With DFT-PBEsol, we obtain for monoclinic InGaAl2N4 (Cm, no. 8) (+1.2% [010] uniaxial strain) (remark: without LO-TO splitting) a highest phonon wavenumber at q = 0 (without LO–TO splitting) of 713 cm^-1.
With hybrid DFT (HSE06), we obtain for tetragonal Ba2CeTiO6 (P4/mmm, no. 123) (lattice parameters set to Ba2CeZrO6 values) a computed smallest direct gap of 3.465 eV.
Calculations on monoclinic VO2 (vanadium(IV) oxide) (P2_1/c, no. 14) with r2SCAN+D3(BJ)-ATM yield a DOS within ~0.4 eV of EF of 0.315 states/eV per atom, a spin polarisation near the Fermi level of 99.98 % and a largest on-site spin moment of 0.855 μB.
With DFT-PBE, we obtain for NbMo (Imma) (on the lattice of WMo) an average distance from each atom to its closest neighbor of 2.722 Å and a ⟨dNN⟩ (Nb site, 8-fold coordination) of 2.763 Å.
Calculations on trigonal CdZnSSe (P3m1, no. 156) ((0001) in-plane biaxial strain of +2.4%, no out-of-plane cell relaxation) with PBE+D3(BJ) yield a strain energy per atom of 11.00 meV per atom and an avg. in-plane stress (+ = tension) of 2.966 GPa.
With rVV10, we obtain for trigonal ZnGe2HfO5 (P3m1, no. 156) an elastic stiffness c33 of 29.50 GPa, an elastic stiffness c44 of 2.89 GPa and a Voigt-Reuss-Hill Poisson ratio ν_VRH of 0.364.
With DFT-PBE, we obtain for a two-dimensional crystal of SnZrF6 (+1% in-plane biaxial strain) a strain energy per atom of 0.301 meV per atom and a mean in-plane stress (σxx + σyy)/2 (negative in compression) of 0.585 N/m.
Calculations on rhombohedral In6TeO12 (R-3, no. 148) with PBEsol+U (remark: doubtful) yield a mh* (harmonic average over directions) of 1.591 m₀.